HF with HCO₂H additive (175 °C, 3000 Pa)
functional: B3LYP-D3(BJ)
remark: the pressure is the additive's, beside 1,000 Pa of HF
saddle point energy for additive-assisted oxide etching: 0.23 eV